compound & symmetry & case & functional & remark & result \\
\hline
TiSi$_2$ & Fddd, orthorhombic & freestanding (001) thin film (t = 0.64 nm), a < b < c, 3 atomic layers thick, ordered Cl adlayer on the top surface at 5.1 atoms/nm² & RPBE on rescaled r²SCAN geometries & not checked against measurements & adsorption energy per Cl atom relative to ½ Cl$_2$ (negative = bound, no ZPE) -2.30 eV \\
one In atom on a perfect, vacancy-free 1T-HfS$_2$ ML sheet (freestanding) & - & - & RPBE on r²SCAN+rVV10 geometries & not checked against measurements; may not be converged & cross-layer diffusion barrier starting at the landing site 5.42 eV \\
gaseous MoHF & - & name: fluorohydridomolybdenum & ωB97X-D3(BJ) & - & harmonic vibrational frequency of mode 1 of 3 (ascending order) 478 cm⁻¹; harmonic vibrational frequency of mode 2 of 3 (ascending order) 649 cm⁻¹; harmonic vibrational frequency of mode 3 of 3 (ascending order) 1856 cm⁻¹ \\
R3m InGaZnO$_4$ with 25% of the Zn atoms replaced by Ta (3.1×10²¹ cm⁻³) & - & Ga/Zn layer-ordered crystal, periodic neutral dopants on C$_s$ sites, pristine r2SCAN cell, no SOC & LAK on r²SCAN geometries & the same calculation in HSE06 missed its lab check; another form is close in energy, and other methods may prefer it & calculated ΔE$_g$ (undoped host, same electron density, jellium background) 0.035 eV; optical bandgap increase of the undoped host with as many excess electrons in a homogeneous neutralizing background 2.733 eV; optical effective mass m*$_{opt}$ of the dopant-free host with as many extra electrons and a uniform neutralizing background 0.771 mₑ; unscreened plasma energy E$_p$ of the undoped host with an equal conduction-electron density on a uniform positive background 3.31 eV \\